Heusler NbCo₂Al (space group Fm-3m), at 2 GPa by PBEsol+DMFT -> largest lasting moment of a d shell in the paramagnet 0.528 μB, largest instantaneous moment of a d shell 1.704 μB, mass enhancement of the quasiparticles 1.966